Simulation summary

Task: estimate the r2SCAN+rVV10 result for a surface Zr atom (bonded to 6 O, and to O of the adsorbate; 1.2 Å below the adsorbate-free surface's top heavy atom) beside reacted H2O (split into OH (on Zr) and H (on O)) on clean m-ZrO2(-111) (adsorption density 0.75 nm⁻²) (remark: other products may be lower).
Answer: smallest bonded Zr–O distance 2.11 Å, Zr-O bond length (max) 2.34 Å and substrate–adsorbate bond distance d(Zr–O) 2.05 Å